Simulation summary

When the (010) surface of AuAg5Zn6 (Cmmm) (6.6 Å film) is calculated with vdW-DF2 (remark: doubtful), the average DOS within approximately ±0.2 eV of the Fermi level is 0.361 states/eV per atom.

When the (100) surface of HfCrN (P4/nmm) (7.7 Å film) is calculated with r2SCAN meta-GGA (remark: doubtful), the average DOS within approximately ±0.2 eV of the Fermi level is 0.270 states/eV per atom, the spin polarisation in the vicinity of the Fermi level is -6.88 % and the largest local magnetic moment (spin contribution) is 3.243 μB.

We ran vdW-DF-cx on the (110) surface of RhCu5 (P4/mmm) (7.3 Å film) (remark: doubtful) and found that its average DOS within approximately ±0.2 eV of the Fermi level is 0.847 states/eV per atom.

When the Mg2ZnSi (010) surface (Amm2, orthorhombic) (film thickness 11.7 Å) is calculated with GGA-PBEsol, the average DOS within approximately ±0.2 eV of the Fermi level is 0.342 states/eV per atom.